DFT results

complex of one oxygen vacancy and 2 hydrogen atoms near the interface of amorphous Al2O3 with the β-Ga2O3(-201) substrate, 3.3 Å from interface 1 on the β-Ga2O3 side
functional: HISS
remark: one site in one model; a metastable level in HSE06; the same calculation in HSE06 missed its lab check
ε(+1/0) − E_VBM(β-Ga2O3): 3.13 eV